* Al(N(CH3)2)Cl2 adsorbed on Al/Cu-terminated η2-CuAl(001) (axes b < c < a): rev-vdW-DF2 longest Al-Cl bond length within the adsorbate 2.33 Å